Calculated properties

Within DFT-r2SCAN, Pd3Pt [Cmmm, orthorhombic] is found to have a shortest Pd–Pd distance of 2.76 Å and a shortest Pt–Pt distance of 2.76 Å.